Computed values

beta-diniobium carbide (P-31m, no. 162), B substituting for C (B_{C}) (site 1 of 2), x_B = 8.33%; DFT (r2SCAN); a-axis length 5.442 Å; c-axis length 4.961 Å; average nearest-neighbor distance at the 6-coordinate dopant site 2.253 Å; per-atom volume change ΔV/V0 0.681 %
PdAuAgIn (I-4m2, no. 119); DFT (PBEsol); a-axis length 4.143 Å; c-axis length 7.889 Å
HfMnSi (Pnma, no. 62), As substituting for Si (As_{Si}), x_As = 12.5%; DFT (PBEsol); a-axis length 6.451 Å; unit-cell parameter b 3.632 Å; c-axis length 7.509 Å; average nearest-neighbor distance at the 9-coordinate dopant site 2.594 Å; per-atom volume change ΔV/V0 0.414 %
FeNi6Ag (P4/mmm, no. 123); DFT (PBEsol); a-axis length 3.561 Å; c-axis length 7.098 Å
V3Co (Pm-3n, no. 223), As substituting for Co (As_{Co}), 1 in every 8 substituted; DFT (r2SCAN); a-axis length 4.628 Å; average nearest-neighbor distance at the 12-coordinate dopant site 2.601 Å; per-atom volume change ΔV/V0 0.802 %
chalcopyrite magnesium germanium arsenide, Co substituting for Ge (Co_{Ge}), 1 in every 10 substituted; DFT (r2SCAN); a-axis length 5.955 Å; c-axis length 11.04 Å; average nearest-neighbor distance at the 4-coordinate dopant site 2.318 Å; per-atom volume change ΔV/V0 -0.752 %
TaWS2Se2 (P3m1), Mo substituting for W, 1 in 4; r²SCAN+D3(BJ); a-axis length 3.311 Å; c-axis length 12.64 Å; average nearest-neighbor distance at the 6-coordinate dopant site 2.487 Å; per-atom volume change ΔV/V0 -0.001 %
MgP4 (P21/c), Sb substituting for P (4-fold site), 1 in 32; hybrid DFT (HSE06); a-axis length 5.203 Å; unit-cell parameter b 5.121 Å; c-axis length 7.590 Å; average nearest-neighbor distance at the 2-coordinate dopant site 2.474 Å; per-atom volume change ΔV/V0 2.001 %
ScMnGe (P4/nmm, no. 129), Fe substituting for Mn (Fe_{Mn}), 1 in every 8 substituted; DFT (PBEsol); a-axis length 3.776 Å; c-axis length 6.720 Å; average nearest-neighbor distance at the 12-coordinate dopant site 2.680 Å; per-atom volume change ΔV/V0 -0.495 %
Mg4FePt5Pd4 (Cm, no. 8), intermediate pair; DFT (r2SCAN); a-axis length 12.47 Å; unit-cell parameter b 8.051 Å; c-axis length 8.665 Å; closest separation of the Fe atom pair 3.844 Å
CaCoPdGe2 (I-4m2); DFT (PBEsol); a-axis length 4.073 Å; c-axis length 10.28 Å
Ba4PdAg3 (Pmm2, no. 25), Pt substituting for Pd (Pt_{Pd}), 1 in every 4 substituted; DFT (r2SCAN); a-axis length 4.609 Å; unit-cell parameter b 4.887 Å; c-axis length 12.34 Å; average nearest-neighbor distance at the 2-coordinate dopant site 3.012 Å; per-atom volume change ΔV/V0 -0.380 %